Simulation summary

Within r2SCAN+rVV10, InGeSe in R3̄m (anion: Se) is found to have an energy of hydrolysis to H2Se of 0.25 eV per H₂O.
Within r²SCAN, CsAlSe2 in C2/c (anion: Se) is found to have an energy of hydrolysis to H2Se of -0.69 eV per H₂O.